## wurtzite-structure GaN containing 25 at.% magnesium and 25 at.% hafnium relative to total cations, zero stress, one Ga₂₄Mg₁₂Hf₁₂N₄₈ special quasirandom structure (SQS)
DFT-LDA results
remark: the same calculation in r2SCAN+rVV10 missed its lab check
in-plane optical dielectric constant (perpendicular to c): 6.02
high-frequency relative permittivity ε∞ along c: 6.28

## gaseous EtCOOH⁺, doublet, cation of: propionic acid
ωB97X-D3(BJ) results
distance between bonded oxygen and hydrogen atoms: 0.977 Å

## a-In-Zn-O (cation ratio In:Zn = 1:1), O atom (neighbours In at 2.01 Å (which has 5 O), In at 2.12 Å (5 O), In at 2.12 Å (6 O)), defect-free, melt-quenched sample 4, broadened by 1 eV, energy scale aligned to the experimental peak of ZnO
r²SCAN with a full core hole results
remark: not checked against measurements; a learned potential made the glass
cross section at the 1st of 3 maxima in the O K-edge NEXAFS spectrum: 1.12 Mb
O K-edge XAS intensity at the top of peak 2 of 3 (as a cross section): 0.64 Mb
O K-edge XAS peak height (absolute cross section, 3rd of 3 peaks): 0.54 Mb

## amorphous SiOCN with 11% H (modelled as Si40O40N18C10H14), reaction Si-N + NH3 → Si-NH2 + H-N of one molecule with one Si-N bond, at one 1.8 Å bond picked for a low transition state, with the attacked Si bonded to 1 O, 2 N and 1 C, and the leaving N to 3 Si at angles of 111° and 131° to the bond
r²SCAN on r²SCAN+rVV10 geometries results
remark: barely checked against measurements; the glass is a bond-switching model; probably about 0.2 eV too low, to judge by coupled cluster on molecules
energy of the transition state with respect to the separated reactants (free molecule and glass): 0.60 eV